## 4H-carborundum, Mo_{Si}, 4H polytype, charge +1, spin 1/2, on the quasi-cubic site of Si, about Cs symmetry, nucleus: Si with 4 C at 1.88 to 1.90 Å, 3.18 Å from the atom with the most spin, mean of 6 alike
DD-PBE0 on HSE06 geometries results
remark: the isotropic part lacks core polarization
²⁹Si a_iso: -38.3 MHz
axial spin-dipolar term b of the ²⁹Si A-tensor (A∥ = a_iso + 2b): -2.75 MHz

## beta-Si3N4 (space group P63/m), Si on N's site next to Ti on Si's site, charge +3, spin 1, on the N site with 3 Si at a mean 1.74 Å, about Cs symmetry, nucleus: Si with 4 N at 1.72 to 1.78 Å, 3.99 Å from the atom with the most spin, mean of 2 alike
DD-PBE0 on HSE06 geometries results
remark: the isotropic part lacks core polarization
²⁹Si a_iso: -4.97 MHz
axial spin-dipolar term b of the ²⁹Si A-tensor (A∥ = a_iso + 2b): -0.48 MHz

## elemental silicon, F_{i}-Se_{Si}, charge 0, spin 1/2, about Cs symmetry, nucleus: Si with 4 Si at 2.36 Å, 4.46 Å from the atom with the most spin, mean of 6 alike
HSE06 results
remark: probably depends on the cell's size; sensitive to the k-mesh; the isotropic part lacks core polarization
²⁹Si a_iso: -19.3 MHz
axial spin-dipolar term b of the ²⁹Si A-tensor (A∥ = a_iso + 2b): -0.13 MHz

## zinc-blende SiGe, Cd_{Si}, an ordered alloy, charge -1, spin 1/2, about Cs symmetry, nucleus: Si with 4 Ge at 2.38 to 2.41 Å, 6.24 Å from the atom with the most spin
r2SCAN on HSE06 geometries results
remark: sensitive to the k-mesh; the isotropic part lacks core polarization
²⁹Si a_iso: -9.92 MHz
axial spin-dipolar term b of the ²⁹Si A-tensor (A∥ = a_iso + 2b): -3.05 MHz

## α-aluminium oxide (space group R-3c), Zr_{Al}-Si_{Al}, charge -1, spin 1/2, about C1 symmetry, nucleus: Si with 3 O at 1.74 to 1.76 Å, part of the defect, 2.5 Å from the atom with the most spin
r2SCAN on HSE06 geometries results
remark: this charge is never the stable one; the isotropic part lacks core polarization
²⁹Si a_iso: 86.8 MHz
axial spin-dipolar term b of the ²⁹Si A-tensor (A∥ = a_iso + 2b): -1.77 MHz

## alpha-quartz silicon dioxide, Hf_{Si}-Al_{Si}, charge 0, spin 1/2, about C1 symmetry, nucleus: Si with 4 O at 1.60 to 1.62 Å, 3.48 Å from the atom with the most spin
HSE06 results
remark: HSE06, which gave the structure, may spread the hole too far; the isotropic part lacks core polarization
²⁹Si a_iso: 13.4 MHz
axial spin-dipolar term b of the ²⁹Si A-tensor (A∥ = a_iso + 2b): -0.84 MHz